r2SCAN+rVV10 gives YAlSe<sub>3</sub> in Pm an average Bader volume per Y atom of 15.3 Å3, an average Bader volume per Al atom of 6.1 Å3 and an average Bader volume per Se atom of 38.4 Å3. r2SCAN meta-GGA predicts that CrFeAl<sub>2</sub> in Fm-3m has an interband ε<sub>2</sub> at 3 eV of 11 and an interband ε<sub>2</sub> at 5 eV of 7.1.